ωB97M-V//ωB97X-D3(BJ) predicts that the gas-phase dissociative electron attachment e⁻ + Nb(O)Me3 → Nb(O)Me2 + CH3⁻ (remark: not checked against measurements) has a thermochemical threshold at 0 K of 3.04 eV.

B2GP-PLYP-D3(BJ)//ωB97X-D3(BJ) predicts that the gas-phase dissociative electron attachment e⁻ + Ga(C5Me5) → Ga⁻ + C5Me5 (remark: not checked against measurements; an atom's spin-orbit lowering may be too small) has a thermochemical threshold at 0 K of 3.37 eV.

PBE0-D3(BJ)//ωB97X-D3(BJ) predicts that the gas-phase dissociative ionization e⁻ + CpH → C5H5⁺ (SMILES [C]1=CCC=C1) + H + 2 e⁻ (parent molecule: cyclopentadiene) has a thermochemical threshold at 0 K of 12.98 eV.

PBE0-D3(BJ)//ωB97X-D3(BJ) predicts that AlCl⁻ formation by electron attachment to gas-phase AlHCl with loss of a neutral hydrogen atom (remark: not checked against measurements) has a thermochemical threshold at 0 K of 1.27 eV.

PBE0-D3(BJ)//ωB97X-D3(BJ) gives OsOCl2⁻ formation by electron attachment to gas-phase OsOCl3 with loss of a neutral chlorine atom (remark: not checked against measurements) a thermochemical threshold at 0 K of 0.32 eV.

CCSD(T)//ωB97X-D3(BJ) gives the gas-phase dissociative electron attachment e⁻ + SnMe2Br2 → SnMe2Br + Br⁻ (remark: not checked against measurements) a thermochemical threshold at 0 K of 0.22 eV.

ωB97M-V//ωB97X-D3(BJ) gives the gas-phase dissociative ionization e⁻ + Zr(vinyl)(OMe)3 → Zr(OMe)3 + C2H3⁺ + 2 e⁻ (remark: not checked against measurements) a thermochemical threshold at 0 K of 11.89 eV.

ωB97M-V//ωB97X-D3(BJ) predicts that SiClBrI⁻ formation by electron attachment to gas-phase SiClBr2I with loss of a neutral bromine atom (remark: not checked against measurements) has a thermochemical threshold at 0 K of 0.52 eV.